crystal & case & theory & remark & energy with respect to the bulk monoclinic (P21/c) phase and isolated H$_2$O at 0 K [meV per cation] \\
\hline
free-standing (211) slab of antipolar orthorhombic (Pbca) Hf$_{0.5}$Zr$_{0.5}$O$_2$ with 5 cation layers & indices defined for lattice constants 10.0, 5.2, 5.1 Å, hafnium and zirconium occupying alternate planes, double-sided adsorption with 8 H$_2$O per side in a 90 Å² cell & r2SCAN+rVV10 & not checked against measurements & -52.6 \\